Computed values

When rhombohedral Y₂PtZn₁₆ (space group R3m) is calculated with r2SCAN meta-GGA, the Fermi-level DOS projected onto Y 4d orbitals (per eV per Y atom) is 0.98, the Fermi-level DOS projected onto Pt 5d orbitals (per eV per Pt atom) is 0.22 and the Fermi-level DOS projected onto Zn 3d orbitals (per eV per Zn atom) is 0.008.
We ran r2SCAN+rVV10 on rhombohedral ScSbSe₃ (space group R3m) and found that its electron mass m* in the basal (ab) plane is 0.88 m_e and its electron effective mass along c is 0.89 m_e.
We ran r2SCAN+rVV10 on zero-dimensional perovskite Cs₄PbBr₆ (space group R3̄c) and found that its m_e* is 1.30 m_e.
We ran r2SCAN+rVV10 on TiV2Te6 (space group C2/m) and found that its DOS(E_F) (with SOC) is 0.47 per eV per atom.
We ran r2SCAN+rVV10 on C16H17NO3S (space group P-1) and found that its m_e* is 13.00 m_e.
When La3Ag (space group P4/mmm) is calculated with r2SCAN meta-GGA, the bandwidth of hyperbolic dispersion is 0.00 eV and the ⟨ε_2^inter⟩ (800–2500 nm) is 46.
We ran r2SCAN meta-GGA on monoclinic La₈Mg₂Al (space group C2/m) and found that its bandwidth of hyperbolic dispersion is 0.00 eV and its ⟨ε_2^inter⟩ (800–2500 nm) is 51.
We ran r2SCAN meta-GGA on orthorhombic Y₂PtAg (space group Amm2) and found that its DOS(E_F) (with SOC) is 0.55 per eV per atom.
When triclinic RbIn₂TiI₆ (space group P1) is calculated with r2SCAN+U+rVV10, the computed min. direct gap is 1.12 eV and the computed band gap in the presence of spin-orbit coupling is 0.97 eV.
We ran r2SCAN shifted to the HSE06 gap on Y6PoO12 (space group R-3) and found that its ordinary index n_o at 589 nm (E ⊥ c) is 2.06 and its index of refraction along c at a wavelength of 589 nm is 2.04.
When CeIr3 (space group R-3m) is calculated with r2SCAN meta-GGA, the unscreened plasma frequency is 2.28 eV, the square root of the mean-square Fermi velocity is 2.27 ×10⁵ m/s, the λ × ρ_0 is 22.6 ×10⁻¹⁶ Ω m², the minimum plasma frequency is 2.16 eV, the maximum plasma frequency is 2.51 eV and the electrical resistivity times electron mean free path (ρ·λ) for transport along the best axis is 20.2 ×10⁻¹⁶ Ω m².
We ran r2SCAN meta-GGA on trigonal Pd₃Au₂Bi (space group P3̄m1) and found that its unscreened plasma frequency is 5.24 eV, its square root of the mean-square Fermi velocity is 6.76 ×10⁵ m/s, its λ × ρ_0 is 12.9 ×10⁻¹⁶ Ω m², its minimum plasma frequency is 4.60 eV, its maximum plasma frequency is 5.53 eV and its electrical resistivity times electron mean free path (ρ·λ) for transport along the best axis is 11.9 ×10⁻¹⁶ Ω m².
We ran r2SCAN+rVV10 on BaBi2S4 (space group Cc) and found that its compression modulus is 28 GPa.
We ran r2SCAN+rVV10 shifted to the HSE06 gap on rhombohedral RbLaSeS (space group R3m) and found that its long-wavelength index of refraction is 2.17, its high-frequency dielectric constant is 4.73, its n at 589 nm is 2.29, its Δn(λ → ∞) is 0.109, its optical birefringence at 589 nm is 0.140 and its Abbe coefficient is 13.
We ran r2SCAN+rVV10 on orthorhombic K₂HfSe₃ (space group Cmcm) and found that its computed min. direct gap is 1.69 eV and its computed band gap in the presence of spin-orbit coupling is 1.67 eV.
When monoclinic Rb₃OsO₄(OH)₂ (space group P2₁/m) is calculated with r2SCAN meta-GGA, the computed min. direct gap is 0.85 eV and the computed band gap in the presence of spin-orbit coupling is 0.81 eV.
When monoclinic Bi₂MgAlO₆ (space group P2₁/c) is calculated with r2SCAN meta-GGA, the ρ is 8.25 g/cm3.
When Au2ZnSn (space group P21/m) is calculated with r2SCAN meta-GGA, the ε_1 at 633 nm is -26 and the imaginary part of the dielectric function at 633 nm is 16.
We ran r2SCAN+rVV10 on C6H4BrNO (space group P21/c) and found that its number of 2p electrons per nitrogen atom in filled states is 3.5, its occupied N 2p band center relative to the valence band maximum is -3.63 eV, its number of 4p electrons per bromine atom in filled states is 5.0 and its occupied Br 4p band center relative to the valence band maximum is -2.03 eV.
We ran r2SCAN meta-GGA on orthorhombic HfTaAs (space group Pnma) and found that its unscreened plasma frequency is 3.30 eV, its square root of the mean-square Fermi velocity is 3.92 ×10⁵ m/s, its λ × ρ_0 is 19.8 ×10⁻¹⁶ Ω m², its minimum plasma frequency is 2.94 eV, its maximum plasma frequency is 3.51 eV and its electrical resistivity times electron mean free path (ρ·λ) for transport along the best axis is 17.5 ×10⁻¹⁶ Ω m².
When tetragonal Cr₃Pd₁₂Au (space group P4/mmm) is calculated with r2SCAN meta-GGA, the number of 3d electrons per chromium atom in filled states is 4.8, the occupied Cr 3d band center relative to the Fermi level is -1.87 eV, the number of 4d electrons per palladium atom in filled states is 9.3, the occupied Pd 4d band center relative to the Fermi level is -2.69 eV, the number of 5d electrons per gold atom in filled states is 9.7 and the occupied Au 5d band center relative to the Fermi level is -4.07 eV.
We ran r2SCAN meta-GGA on SrCaMg2F8 (space group I-4) and found that its average net Bader charge per Sr atom is 1.72 e, its average net Bader charge per Ca atom is 1.71 e, its average net Bader charge per Mg atom is 1.79 e and its average net Bader charge per F atom is -0.88 e.
We ran r2SCAN meta-GGA on orthorhombic ZrPd (space group Pmma) and found that its CIE L* is 76, its CIELAB red-green coordinate a* is 4, its CIE b* is 11 and its C*_ab is 11.
We ran r2SCAN+U on triclinic Y₄Ni₃MnO₁₂ (space group P1̄) and found that its width of the fully spin-polarized energy window below the VBM is 0.58 eV and its opposite-spin conduction band edge above the CBM is 1.23 eV.